Computed values

SevenNet-0 (machine-learned potential) run on Al2ScLaO6 in P-3m1, No. 164 finished: softest optical mode frequency at q = 0 (negative if unstable) = 107.2 cm^-1
WC run on ordered CdS0.5Te0.5 in P-4m2, No. 115 finished: softest optical mode frequency at q = 0 (negative if unstable) = 39.06 cm^-1
PET-OMAD-S (machine-learned potential) run on ordered CdSe0.5Te0.5 in R3m, No. 160 finished: softest optical mode frequency at q = 0 (negative if unstable) = 27.35 cm^-1
PBEsol run on SnSiC2 in R3m finished: softest optical mode frequency at q = 0 (negative if unstable) = 167.3 cm^-1, one-third of the trace of the high-frequency dielectric tensor = 8.349
PET-MAD-S 1.6 (machine-learned potential) run on Mg2PCl in P3m1, No. 156 finished: softest optical mode frequency at q = 0 (negative if unstable) = 94.66 cm^-1
PBEsol run on BaAl4 in I4/mmm finished: softest optical mode frequency at q = 0 (negative if unstable) = 77.29 cm^-1
GFN1-xTB (tight binding) run on ordered Si0.5Ge0.25Sn0.25 in P-4m2, No. 115, under biaxial strain of -2.4% in the (001) plane finished: softest optical mode frequency at q = 0 (negative if unstable) = 35.75 cm^-1
r²SCAN run on HfZnNa2O4 in C2/m, No. 12 finished: softest optical mode frequency at q = 0 (negative if unstable) = 108.2 cm^-1
PBEsol run on ordered AlAs0.5Sb0.5 in P3m1, No. 156, at the lattice parameters of Ga2AsSb finished: softest optical mode frequency at q = 0 (negative if unstable) = 49.95 cm^-1
PBE run on SiS2 in I-42d, on the lattice of GeS2 finished: softest optical mode frequency at q = 0 (negative if unstable) = 100.2 cm^-1
LDA run on Ca2NH in P-3m1, +4.5% shear strain between [11-20] and [1-100] finished: softest optical mode frequency at q = 0 (negative if unstable) = 187.1 cm^-1
SevenNet-0 (machine-learned potential) run on ordered NiGe0.25Si0.75 in Pm, No. 6 finished: softest optical mode frequency at q = 0 (negative if unstable) = 103.2 cm^-1
PBEsol run on B1 magnesium monosulfide, under biaxial strain of -2% in the (001) plane finished: softest optical mode frequency at q = 0 (negative if unstable) = 210.0 cm^-1, one-third of the trace of the high-frequency dielectric tensor = 5.540, polarization-averaged long-wavelength refractive index = 2.354, refractive index difference ne − no = 0.017 [measured: unstrained MgS (Fm-3m): refractive index = 2.268 (at 589 nm, 298 K); unstrained MgS (rock-salt, Fm-3m): electronic permittivity = 5.11]
SevenNet-l3i5 (machine-learned potential) run on Au2CuIn in P3m1 finished: softest optical mode frequency at q = 0 (negative if unstable) = 45.17 cm^-1
GFN1-xTB (tight binding) run on ordered Ga0.5Al0.5As in P3m1, No. 156 finished: softest optical mode frequency at q = 0 (negative if unstable) = 43.32 cm^-1
LDA run on AlCoMnNb in F-43m, No. 216, under biaxial strain of -1% in the (001) plane finished: softest optical mode frequency at q = 0 (negative if unstable) = 229.8 cm^-1
PBEsol run on Zn2NaGe2 in I4/mmm, No. 139, ε_[001] = +1%, uniaxial finished: softest optical mode frequency at q = 0 (negative if unstable) = 53.39 cm^-1
PBEsol run on SnZrBa2O6 in P4/mmm, No. 123, +3% (100) biaxial strain, out-of-plane dimension fixed finished: softest optical mode frequency at q = 0 (negative if unstable) = 72.92 cm^-1, one-third of the trace of the high-frequency dielectric tensor = 4.926
PBE run on C15 HfNi2 in Fd-3m finished: softest optical mode frequency at q = 0 (negative if unstable) = 82.15 cm^-1
PBE+D3(BJ) run on 2H-niobium(IV) sulfide in P6_3/mmc, No. 194, 4 GPa finished: softest optical mode frequency at q = 0 (negative if unstable) = 21.43 cm^-1
r²SCAN run on CdHgBe2S4 in P3m1 finished: softest optical mode frequency at q = 0 (negative if unstable) = 32.03 cm^-1, one-third of the trace of the high-frequency dielectric tensor = 5.885, polarization-averaged long-wavelength refractive index = 2.426
LDA run on TaS2, sheet finished: softest optical mode frequency at q = 0 (negative if unstable) = 228.8 cm^-1
SevenNet-0 (machine-learned potential) run on PbHfCd2O6 in I4/m, No. 87 finished: softest optical mode frequency at q = 0 (negative if unstable) = -211.2 cm^-1
PET-MAD-S 1.6 (machine-learned potential) run on Nb2Ta2AsP3 in C2, No. 5 finished: softest optical mode frequency at q = 0 (negative if unstable) = 104.0 cm^-1